{"formula": "Ir", "sg": "No. 225", "case": "F–vacancy complex, F at a site neighboring 9 Ir", "xc": "DFT-r2SCAN", "lowest of the three local vibrational mode energies of F (host atoms fixed) [meV]": 23, "energy quantum of the second-highest of the three localised fluorine vibrations with the host held fixed [meV]": 23, "energy of the highest of the three local vibrational modes of F in a frozen host lattice [meV]": 31}